Computed values

[HSE06 on r2SCAN geometries] amorphous gallium-zinc oxide (1:1 Ga:Zn), Ga atom (bonded to 4 O; 3.64 Å from the defect) at an O vacancy with one H 4.0 Å away (charge -1; as H on metal; the missing O was bonded to 2 Ga and 2 Zn; the metals nearest to the vacant site are Ga at 1.3 Å, Zn at 1.8 Å, Zn at 2.1 Å, Zn at 3.2 Å and Zn at 3.4 Å) (remark: such values missed their lab check; a learned potential made the glass; metals trap two of the electrons): ⁷¹Ga quadrupolar coupling constant C_Q = -17.5 MHz
[DD-PBE0 on HSE06 geometries] AlN, (H_i–Ca_Al) defect complex, charge +1, spin 1/2, about C1 symmetry, nucleus: H with 1 N at 1.03 Å, part of the defect, 4.69 Å from the atom with the most spin: ¹H isotropic hyperfine coupling constant = 0.69 MHz, ¹H anisotropic hyperfine constant b (A∥ = a + 2b) = 0.92 MHz, spin density integrated over the atom's Voronoi cell = 0.000 electrons
[transition-state theory on r2SCAN+rVV10 with RPBE's prefactor] single Al adatom at a close-packed step of fcc Co(100) (remark: this method missed its lab check on barriers): hop-over (roll-over) step-descent rate per path at 25 °C = 66 s⁻¹, hop-over (roll-over) step-descent rate per path at 100 °C = 11000 s⁻¹, hop-over (roll-over) step-descent rate per path at 250 °C = 3.4e+06 s⁻¹, hop-over (roll-over) step-descent rate per path at 400 °C = 8.3e+07 s⁻¹
[PBEsol] AlN with dual cation substitution by Ga (8.33%) and Lu (8.33%) in the layered-hexagonal (h-BN-type) phase, layers held planar, σ = 0, single SQS configuration, Al40Ga4Lu4N48 (remark: not checked against measurements): energy above the wurtzite phase = 198.3 meV per formula unit
[a mean-field microkinetic model on rev-vdW-DF2 (worse than guessing on published processes)] thermal ALD of Mo5Si3 on Si-terminated Mo5Si3(110) from Mo(N(CH3)2)4, then SiHCl3, then H2, doses: 10 Pa for 2 s then 100 Pa for 10 s then 100 Pa for 10 s, with 5 s purges (remark: this model missed its lab check; growth from the precursor alone may be false; the model has no sink for the precursor's carbon, so any that stays limits growth; some by-products' volatility is assumed; unlimited, CVD-like growth from an endless supply of gas, off the film's composition, with solid C favoured; the precursor alone deposits more if its residues can form a compound): net GPC (Mo, 200 °C) = 0.35 atoms/nm², net GPC (Si, 200 °C) = 0.00 atoms/nm²
[transition-state theory on r2SCAN+rVV10] amorphous SiO2 of low density, reaction Si-O + HCl → Si-Cl + H-O of one molecule with one Si-O bond, at one 1.62 Å bond picked as typical, with the attacked Si bonded to 4 O, and the leaving O to 2 Si at an angle of 123° to the bond (remark: not checked against measurements; the glass is a bond-switching model; rough, as the saddle's unstable mode wasn't resolved; no tunnelling or back reaction): log10 of the attempt frequency in s⁻¹ at 900 °C, including the zero-point energy factor = 10.7
[RPBE] O diffusion along the coincidence interface of Ir(111) with Si-terminated 3C-SiC(111), matched at 4:3 surface cells, rotated by 30°, SiC strained by 1.9% and 1.9% (remark: the same calculation in r2SCAN missed its lab check; an idealized interface): interstitial O migration energy along [-101] = 1.82 eV, interstitial O migration energy along [1-21] = 1.82 eV
[harmonic transition-state theory on RPBE//rev-vdW-DF2] the reaction W(C2H5)Br4* + H* → WBr4* + C2H6* on W(110) (remark: only an estimate, as no saddle converged; a reactant or product has no intact minimum): log10 of the reverse rate constant in s⁻¹ at 300 °C, per site at unit coverages = -3.1
[r2SCAN+rVV10//rev-vdW-DF2] bond scission of adsorbed CH2C that gives CHC* and H* on iridium (100) (remark: the same calculation in rev-vdW-DF2 missed its lab check): activation energy (Ea) relative to the adsorbed reactant state = 0.37 eV
[binary-encounter-Bethe (BEB) theory on G0W0 levels//ωB97X-D3(BJ)] gaseous TiO(OH), name: hydroxooxotitanium (remark: not checked against measurements): total EI cross section (8 eV) = 0.0195 Å², total EI cross section (10 eV) = 0.134 Å², total EI cross section (12 eV) = 0.556 Å², total EI cross section (15 eV) = 1.72 Å², total EI cross section (20 eV) = 3.43 Å², total EI cross section (30 eV) = 5.62 Å²
[PBE0-D3(BJ)/SMD//B3LYP-D4] Si–O bond cleavage in SiH(OSiH3)2–OSiH3 (HSQ cluster model) by HF2⁻ in aqueous solution, second alternative to the lowest reaction path found, via an associative mechanism, 3 extra explicit waters, c(etchant) = 1 mol/L (remark: this method missed its lab check; rough, as a constrained structure stands in for a saddle): effective activation Gibbs energy at 25 °C (maximum rise above the lowest preceding minimum, reactants included) = 62.2 kJ/mol
[HSE06 (relaxed in HSE06)] interstitial O in amorphous InGaZnO4 of low density (5.53 g/cm³), mean over sites (remark: a learned potential made the glass; not checked against measurements, and a related check on crystals missed): transition level ε(0/−) measured down from the CBM = 1.00 eV